compound & space group & functional & mean plasma frequency [eV] \\
\hline
AlMnZr & #63 & r2SCAN, from the Fermi surface & 2.64 \\
Cu3Au-type Ir₃Zr & - & r2SCAN, from the Fermi surface & 6.13 \\
tungsten mononitride (WN) & #221 & r2SCAN, from the Fermi surface & 5.46 \\
Ir₃Ni₂La & #191 & r2SCAN, from the Fermi surface & 4.65 \\
Al₄La & #139 & r2SCAN, from the Fermi surface & 5.03 \\
C15 Ni₂Sc & - & r2SCAN, from the Fermi surface & 3.40 \\
B2 GaCo & - & r2SCAN, from the Fermi surface & 4.61 \\
Al₃Cu₂Y & #191 & r2SCAN, from the Fermi surface & 4.61 \\
ordered IrGa₀.₅Al₀.₅ & #225 & r2SCAN, from the Fermi surface & 4.59 \\
delta-InNi & #221 & r2SCAN, from the Fermi surface & 7.02 \\
CoAl4 & Cmmm & r2SCAN, from the Fermi surface & 4.68 \\
NiY & #63 & r2SCAN, from the Fermi surface & 4.36 \\
PtGe2 & Fm-3m & r2SCAN, from the Fermi surface & 6.27 \\
Al₂Ru₂CoTi & #156 & r2SCAN, from the Fermi surface & 2.92 \\
AlFeNb & #74 & r2SCAN, from the Fermi surface & 2.02 \\
Hf4AsN4Te & P-6m2 & r2SCAN, from the Fermi surface & 2.72 \\